{"compound": "Ru(0001) covered by a quarter monolayer of hcp-hollow O in a (2×2) structure", "system": "band of the rock of CH3 bonded to O (2 modes per cell) at the reacting site after the step MeOH → OMe* + H* (MeOH dissociates at a bond to H), simulation cell of 1.0 nm²", "method": "rev-vdW-DF2", "remark": "such values missed their lab check in r2SCAN+rVV10; the product may have lower forms", "harmonic wavenumber (intensity-weighted mean) [cm-1]": 1116}
{"compound": "bare (110)-oriented Mo", "system": "band of the antisymmetric C-H stretch of CH3 bonded to Mo and Si (2 modes per cell) at the reacting site after the step SiMe3(NMe2) → SiMe3* + NMe2*, simulation cell of 1.1 nm²", "method": "GGA-PBEsol", "remark": "such values missed their lab check in r2SCAN+rVV10; the product may have lower forms", "harmonic wavenumber (intensity-weighted mean) [cm-1]": 3035}
{"compound": "otherwise H-covered Si(110)", "system": "loss peak (mostly the Si-H stretch of SiH bonded to three Si) in the infrared difference spectrum (after less before, reacting groups only, field normal to the surface, 20 cm-1 line width) of the step GaCl3(g) → GaCl2* + Cl* (at two bonded surface atoms (bare Si and bare Si)), 1.3 nm² cell", "method": "r2SCAN+rVV10", "remark": "the product may have lower forms", "harmonic wavenumber [cm-1]": 2145}
{"compound": "hydroxylated monoclinic HfO2(-111) slab carrying 2.3 bridging and 2.3 terminal OH groups per square nanometer", "system": "band of the symmetric Mo-O stretch of O bonded to Hf and Mo (one mode per cell) at the reacting site after the step O-H* + O-MoO2Cl* → (O)2MoO2* + HCl (earlier: MoO2Cl2 binds at O-H and loses Cl as HCl), simulation cell of 1.3 nm²", "method": "GGA-PBEsol", "remark": "such values missed their lab check in r2SCAN+rVV10; other bonds also changed, which the equation doesn't show; the product may have lower forms", "harmonic wavenumber [cm-1]": 824}
{"compound": "c-In2O3", "system": "gallium-carbon pair (Ga_{In}–C_{O}), charge +2, C1 symmetry, local vibrational mode: the 2nd highest of 3 found about its light atoms", "method": "PBEsol at r2SCAN's lattice", "remark": "its lab check passed, but had no case like this", "harmonic wavenumber [cm-1]": 1373}
{"compound": "AlN(10-10), with one NH2 on each top Al and one H on each top N", "system": "band of the bend of NH bonded to three Al (the 2nd highest in wavenumber of 4 such; one mode per cell) at the reacting site before the step N-H* + N-Hf(NH2)3* → (N)2Hf(NH2)2* + NH3 (earlier: HfCl4 binds at N-H and loses Cl as HCl, then NH3 replaces the grafted group's Cl with NH2, releasing HCl (three times)), 0.9 nm² cell", "method": "GGA-PBEsol", "remark": "another conformer than in r2SCAN+rVV10", "harmonic wavenumber [cm-1]": 991}
{"compound": "Ge", "system": "silicon-indium pair (Si_{Ge}–In_{Ge}), at the measured lattice, charge -1, C3v symmetry, local vibrational mode: the highest of 2, 2-fold degenerate", "method": "r2SCAN meta-GGA", "harmonic wavenumber [cm-1]": 389, "harmonic wavenumber (64-site cell, one k-point) [cm-1]": 399, "harmonic wavenumber (³⁰Si in place of ²⁸Si at the defect's Si) [cm-1]": 379}
{"compound": "a-InGaZnO4 terminated by OH at an areal density of 6.9 nm⁻²", "system": "band of the rock of CH2 bonded to C and N (mixed with the rock of CH3 bonded to C; the higher in wavenumber of 2 such; one mode per cell) at the reacting site before the step O-H* + O-SiH2(NEt2)* → (O)2SiH2* + HNEt2 (earlier: SiH2(NEt2)2 binds at O-H and loses NEt2 as HNEt2), simulation cell of 1.2 nm²", "method": "GGA-PBEsol", "remark": "such values missed their lab check in r2SCAN+rVV10; one small patch, and a learned potential made the glass", "harmonic wavenumber [cm-1]": 1181}
{"compound": "cubic Y2O3", "space_group": "Ia-3", "system": "hafnium-aluminum pair (Hf_{Y}–Al_{Y}), charge +1, C1 symmetry, local vibrational mode: the 2nd highest of 2 found about its light atoms, mostly of atoms other than the defect's Al", "method": "PBEsol at r2SCAN's lattice", "remark": "its lab check passed, but had no case like this; the structure may be metastable in r2SCAN", "harmonic wavenumber [cm-1]": 626}
{"compound": "Si0.5Ge0.5(100), with OH on each dimer's Si and H on its Ge, on alternate sides of the row", "system": "band of the O-H stretch of OH bonded to Si (one mode per cell) at the reacting site after the step O-H* + Hf(NMe2)4 → O-Hf(NMe2)3* + HNMe2, 1.2 nm² cell", "method": "r2SCAN+rVV10", "remark": "one random arrangement of the alloy; the product may have lower forms", "harmonic wavenumber [cm-1]": 3788, "anharmonic wavenumber (Morse estimate) [cm-1]": 3597, "harmonic wavenumber with D in place of H [cm-1]": 2758}
{"compound": "α-cristobalite SiO2(101) with a single-silanol density of 4.9 nm⁻²", "system": "band of the bend of OH bonded to Si (mixed with the Si-O stretch of OH bonded to Si; 2 modes per cell) at the reacting site before the step O-HfBr3* + NH3 → O-HfBr2(NH2)* + HBr (earlier: HfBr4 binds at O-H and loses Br as HBr), simulation cell of 1.6 nm²", "method": "HSE06-D3(BJ)", "remark": "such values missed their lab check in r2SCAN+rVV10", "harmonic wavenumber (intensity-weighted mean) [cm-1]": 899}
{"compound": "α-Al2O3(0001) (hydroxylated, bridging OH: 15.3 nm⁻²)", "system": "band of the umbrella of CH3 bonded to Al (the higher in wavenumber of 2 such; 4 modes per cell) at the reacting site after the step O-SiMe3* + Al2Me6 → O-Al2Me5* + SiMe4 (earlier: SiMe3(NMe2) binds at O-H and loses NMe2 as HNMe2), simulation cell of 1.4 nm²", "method": "GGA-PBEsol", "remark": "such values missed their lab check in r2SCAN+rVV10; the product may have lower forms", "harmonic wavenumber (intensity-weighted mean) [cm-1]": 1150}
{"compound": "β-Si3N4(0001) with NH2 and NH coverages of 6.0 and 6.0 nm⁻²", "system": "band of the twist of NH2 bonded to Hf and Si (the highest in wavenumber of 3 such; one mode per cell) at the reacting site after the step N-H* + HfBr4 → N-HfBr3* + HBr, simulation cell of 1.5 nm²", "method": "rev-vdW-DF2", "remark": "such values missed their lab check in r2SCAN+rVV10; the product may have lower forms", "harmonic wavenumber [cm-1]": 935}
{"compound": "bare (111)-oriented Cu", "system": "band of the C-C stretch of CH bonded to two C (mixed with the C-C stretch of CH bonded to two C and Cu; bend of CH bonded to two C and Cu; one mode per cell) at the reacting site after the step RuCp2 → Ru(C5H5)* + C5H5*, simulation cell of 0.9 nm²", "method": "rev-vdW-DF2", "remark": "such values missed their lab check in r2SCAN+rVV10; the product may have lower forms", "harmonic wavenumber [cm-1]": 1315}
{"compound": "4H-SiC", "system": "gallium-boron pair (Ga_{Si}–B_{Si}), 4H polytype, charge -1, C1 symmetry, local vibrational mode: the 3rd highest of 3, in a phonon gap", "method": "RPBE at r2SCAN's lattice", "remark": "its lab check passed, but had no case like this", "harmonic wavenumber (96-site cell, one k-point) [cm-1]": 656}
{"compound": "wurtzite ZnO", "space_group": "P63mc", "system": "Ag on Zn's site next to interstitial Li, charge +1, Cs symmetry, local vibrational mode: the highest of 5", "method": "HSE06 at r2SCAN's lattice", "remark": "its lab check passed, but had no case like this", "harmonic wavenumber [cm-1]": 691}
{"compound": "GaN", "system": "manganese-boron pair (Mn_{Ga}–B_{Ga}), charge +2, Cs symmetry, local vibrational mode: the highest of 8 found about its light atoms", "method": "PBEsol at r2SCAN's lattice", "harmonic wavenumber [cm-1]": 931}
{"compound": "ZB ZnS(110) at a coverage of 1 H2S per top-layer Zn (2/3 as H2S*, 1/3 as SH* + H*)", "system": "band of the Zn-S stretch of SH bonded to Zn (one mode per cell) at the reacting site before the step S-H* + MoO2Cl2 → S-MoO2Cl* + HCl, simulation cell of 1.2 nm²", "method": "rev-vdW-DF2", "remark": "less sure, as it couples to atoms that were held", "harmonic wavenumber [cm-1]": 298}
{"compound": "bare Ir(111)", "system": "band of the in-plane vibration of H bonded to three Ir (the lower in wavenumber of 2 such; one mode per cell) at the reacting site before the step SiH3* → SiH2* + H* (earlier: SiH4 dissociates at its bond to H), 1.0 nm² cell", "method": "rev-vdW-DF2", "remark": "such values missed their lab check in r2SCAN+rVV10; one H had left the Si atom beforehand, which the equation doesn't show", "harmonic wavenumber [cm-1]": 395}
{"compound": "diamond (C)", "system": "oxygen-germanium pair (O_{C}–Ge_{C}), charge -2, Cs symmetry, local vibrational mode: the only one found about its light atoms, mainly a stretch of C-O", "method": "PBEsol at r2SCAN's lattice", "harmonic wavenumber [cm-1]": 1640}